First-principles data

[transition-state theory on HSE06-D3(BJ)//r²SCAN+rVV10] a-HfO2 slab with 6.7 surface OH per nm², reaction SiMe3(OMe) → SiMe3* + OMe* (with further changes of bonds; SiMe3(OMe) = methoxytrimethylsilane), 1.19 nm² supercell, gas pressure 10 Pa (remark: r2SCAN+rVV10 missed its lab check on sticking probabilities; a lower path may exist; one patch of a glass that a learned potential made; other bonds change too; the product can fall back, so it assumes a further step that takes 1 s; with estimated vibrations): log10 of the net rate per site in s⁻¹, ignoring competing reactions (150 °C) = -5.7, log10 of the net rate per site in s⁻¹, ignoring competing reactions (250 °C) = -4.6, log10 of the net rate per site in s⁻¹, ignoring competing reactions (350 °C) = -4.9, log10 of the net rate per site in s⁻¹, ignoring competing reactions (450 °C) = -6.3
[LAK on r²SCAN geometries] amorphous InGaZnO4 quenched at 270 K/ps, Ga atom (bonded to 5 O; to 4 O without the defect; 3.26 Å from the defect) at an O vacancy holding one H (charge +1; as H on metal; the missing O was bonded to 2 In, 1 Ga and 1 Zn; nearest metals In at 2.0 Å, Zn at 2.2 Å, In at 2.8 Å, Ga at 3.3 Å and Ga at 3.5 Å) (remark: such values missed their lab check; a learned potential made the glass; includes a lasting rearrangement of the glass): quadrupole coupling C_Q of ⁷¹Ga = -5.4 MHz
[HSE] Sr7Au3 [#186], r²SCAN geometry: ballistic conductance per area (across the (0001) plane) = 0.213 ×10¹⁵ S/m², ballistic conductance per area (across the (10-10) plane) = 0.192 ×10¹⁵ S/m², ballistic conductance per area (across the (11-20) plane) = 0.193 ×10¹⁵ S/m², ballistic conductance per area (across the (10-11) plane) = 0.205 ×10¹⁵ S/m²
[B2GP-PLYP-D3(BJ)//ωB97X-D3(BJ)] gaseous Zn(OSiMe3), name: (trimethylsiloxo)zinc (remark: not checked against measurements): vertical ionization energy = 8.54 eV, adiabatic ionization energy (the cation is rearranged) = 6.05 eV, vertical electron affinity = 1.62 eV, adiabatic electron affinity = 1.90 eV, anion vertical detachment energy = 2.30 eV